Calculated properties

Crystal & Space group & Case & Theory & Remark & Result & lab value \\
\hline
gold & Im$\bar{3}$m & - & vdW-DF3-opt2 & - & DOS near E$_F$ (about ±0.2 eV) 0.282 states/eV per atom; avg. Fermi velocity v$_F$ 14.01 10⁵ m/s; energy relative to fcc 21.62 meV per atom & - \\
ordered Sr$_{0.5}$Ca$_{0.5}$BiO$_3$ & R3 & -0.75% biaxial strain in the (10-10) plane & DFT-HSE06 & - & calculated minimum vertical band gap 3.674 eV; energy difference ΔE with respect to the unstrained lattice 0.719 meV per atom; ⟨σ$_∥$⟩ (tension positive) -1.009 GPa & - \\
Zn$_5$Ca$_3$O$_8$ & P3m1 & - & DFT-PBEsol & - & incompressibility 108 GPa & - \\
AlBa & Pm$\bar{3}$m & - & SCAN & - & DOS near E$_F$ (about ±0.2 eV) 0.831 states/eV per atom; avg. Fermi velocity v$_F$ 4.907 10⁵ m/s & - \\
ordered Mg$_{0.25}$Hg$_{0.75}$S$_{0.5}$Se$_{0.5}$ & Fmm2 & - & r2SCAN+D3(BJ) & - & volume 26.4 Å³ per atom & - \\
InCuZnMgS$_4$ & I$\bar{4}$ & - & DFT-r2SCAN & - & CBM effective mass 0.20 m_0 & - \\
AgPdSrK & Amm2 & - & DFT-r2SCAN & - & ρ 4.691 g cm⁻³; mean nearest-neighbor separation 3.019 angstrom; unit cell dimension a 4.487 angstrom; lattice constant b 4.402 angstrom; cell parameter along the c axis 12.22 angstrom; average distance from the K site to its 7 nearest neighbors 3.372 angstrom & - \\
LiNaCl2 & I-42d & - & DFT-PBEsol & - & formation energy from the elements -1.81 eV atom⁻¹ & - \\
TiBaAs$_2$S$_8$ & P$\bar{3}$ & - & DFT-HSE06 & - & directional harmonic mean hole mass ⟨1/m$_h$*⟩⁻¹ 1.107 m_0 & - \\
ordered K$_{0.6}$Li$_{0.4}$I & Imm2 & - & DFT-PBEsol & - & calculated electronic band gap 3.73 eV & - \\
BeO & P42/mnm & at 2.5 GPa & DFT-r2SCAN & - & unit cell dimension a 4.592 angstrom; cell parameter along the c axis 2.677 angstrom; ρ 2.943 g cm⁻³; mean nearest-neighbor separation 1.608 angstrom; shortest Be nearest-neighbour distance 1.608 angstrom; largest Be–ligand distance in the first coordination shell 1.667 angstrom & BeO (beta, tetragonal, P42/mnm) at ambient pressure: density 2.69 g/cm³; BeO (β, P42/mnm) at ambient pressure: a = 4.75, c = 2.74 Å \\
cubic lead difluoride & - & - & DFT (LDA) & - & highest Gamma-point phonon wavenumber of the calculated cell 337.3 cm-1 & - \\
Y4SeS5 & Cm & - & DFT-HSE06 & doubtful: it includes the strain energy of another functional's geometry & excess enthalpy over a mechanical mixture of C2/m Y$_2$Se$_3$ and C2/m Y$_2$S$_3$ -1.911 meV per atom & - \\
CaAs$_3$ & C2/m & - & r2SCAN+rVV10+SOC & doubtful: it includes the strain energy of another functional's geometry & formation energy from the elements -0.69 eV atom⁻¹ & - \\
LiSrP & P63/mmc & - & DFT-r2SCAN & - & volume 22.2 Å³ per atom & - \\
InAlTe3 & Cmc21 & - & SevenNet-l3i5+D3(BJ) (machine-learned potential) & - & lowest q = 0 optical phonon frequency ν$_{opt}$ (minus sign if imaginary) 14.37 cm-1 & - \\